DFT results

Sr$_2$Zn$_3$GaGe$_4$ (P-4m2) by DFT (r2SCAN) => interband imaginary permittivity ε″ at 0.5 eV 27, interband imaginary permittivity ε″ at 0.75 eV 14, interband imaginary permittivity ε″ at 1 eV 11, interband imaginary permittivity ε″ at 1.25 eV 12, interband imaginary permittivity ε″ at 1.5 eV 14, interband imaginary permittivity ε″ at 2 eV 23
Ni$_2$Cu$_2$Zn (C2/m) by DFT (r2SCAN) => interband imaginary permittivity ε″ at 3 eV 11, interband imaginary permittivity ε″ at 5 eV 8.3
Sc$_2$Pd$_3$Cu$_3$ (Pmmm) by DFT (r2SCAN) => interband imaginary permittivity ε″ at 0.5 eV 51, interband imaginary permittivity ε″ at 0.75 eV 21, interband imaginary permittivity ε″ at 1 eV 26, interband imaginary permittivity ε″ at 1.25 eV 30, interband imaginary permittivity ε″ at 1.5 eV 25, interband imaginary permittivity ε″ at 2 eV 23
CrMnIrGa (F-43m) by DFT (r2SCAN) => interband imaginary permittivity ε″ at 0.5 eV 17, interband imaginary permittivity ε″ at 0.75 eV 16, interband imaginary permittivity ε″ at 1 eV 15, interband imaginary permittivity ε″ at 1.25 eV 14, interband imaginary permittivity ε″ at 1.5 eV 17, interband imaginary permittivity ε″ at 2 eV 23